rMGGAC run on V4NbC4 (space group No. 87) finished: calculated bandgap energy = 0.00 eV
HSE03+SOC run on BaAu2As2 (space group No. 11) finished: calculated bandgap energy = 0.00 eV
HISS run on Ba3LaO4 (space group No. 12), -4.5% biaxial strain in (001), no Poisson relaxation finished: calculated bandgap energy = 0.00 eV
M06-SX run on GaAl2P2As (space group No. 156), (0001) biaxial strain, ε = +1.5% finished: calculated bandgap energy = 2.11 eV
HSEsol run on YInCO (space group No. 166) finished: calculated bandgap energy = 1.24 eV
SCAN run on LiCa4Al3N6 (space group No. 229) finished: calculated bandgap energy = 0.19 eV
vdW-DF2 run on AuPS2 (space group Pm), +2% biaxial strain in the (100) plane, other dimensions held finished: calculated bandgap energy = 0.42 eV
HSE12s+SOC run on Ti4GeSi7 (space group P4mm), on the lattice of W4GeSi7 finished: calculated bandgap energy = 0.00 eV
HSE06@PBE run on CaMg2Sb2 (space group No. 164), (0001) biaxial strain, ε = +3% finished: calculated bandgap energy = 1.00 eV
optB88-vdW run on Cu5AgSi (space group No. 123), constrained to the Pd5AgSi lattice finished: calculated bandgap energy = 0.00 eV
r²SCAN+SOC run on BeZn4Se3Te2 (space group No. 44), -1% strain applied along the [010] axis finished: calculated bandgap energy = 1.61 eV
HISS run on TiCoAl (space group No. 107), [001] axis strained by -1.5%, remaining dimensions unchanged finished: calculated bandgap energy = 0.00 eV
GW (G0W0 from PBEsol) run on 2H-MoTe2 (space group P63/mmc) finished: calculated bandgap energy = 0.96 eV [experiment: band gap 1.0 eV (2H, bulk, indirect)]
HSE06 run on HfNbGaC (space group No. 164) finished: calculated bandgap energy = 0.00 eV
revPBE0 run on CdZn3Se2Te2 (space group Cm), +3.6% biaxial strain in the (001) plane, other dimensions held finished: calculated bandgap energy = 1.95 eV
PBEsol run on Al4SnSb (space group No. 123) finished: calculated bandgap energy = 0.00 eV